[r²SCAN+rVV10] polar orthorhombic (Pca21) HfO2 with La on 12.5% of the cation sites and Ta on 12.5% of the cation sites, stress-free, one quasi-random Hf24La4Ta4O64 cell, lowest unconstrained path found for polarization reversal in 32 formula units (remark: the polar phase is strongly distorted; the saddle is unconfirmed): transition-state volume per cation = 35.39 Å3, calculated bandgap (at the transition state) = 4.33 eV
[r²SCAN+rVV10] (Si, Ce)-codoped t-HfO2 (P42/nmc) with dopants on 6.25% and 6.25% of cation sites, respectively, 0 GPa, Hf28Si2Ce2O64 quasirandom supercell, single configuration (remark: the tetragonal cell is distorted, and is tetragonal only on average): unit-cell volume per cation site = 33.56 Å3